Simulation summary

Compound & System & Theory & Remark & Desorption energy of the gaseous product [eV] \\
\hline
amorphous SiO$_2$ film surface with an areal OH density of 4.1/nm² & reaction O-H* + Mn(EtCp)2 → O-Mn(EtCp)* + EtCpH (Mn(EtCp)2 = bis(ethylcyclopentadienyl)manganese), 1.45 nm² cell & r2SCAN+rVV10 & not checked against measurements; one patch of a glass that a learned potential made; the slab has a lower form & 1.35 \\
bare platinum(111) & reaction C5H4N* + H2 → pyridine + H* at a full inhibitor layer of pyridine (bound by pyridine → C5H4N* + ½ H2; 4.2 per nm²), 1.67 nm² cell & rev-vdW-DF2//r2SCAN+rVV10 & r2SCAN+rVV10 missed its lab check on layers' densities and losses & 0.92 \\